Simulation summary

[rev-vdW-DF2] the reaction SiClI3* → SiI3* + Cl* on Si-terminated TiSi(210) (axes b < c < a) (remark: this method missed its lab check; an adsorbate has partly split; an earlier saddle may be higher; it probably has a faster way to split; no saddle was found on the path): ΔE_max of the proposed path vs. adsorbed reactant = 0.01 eV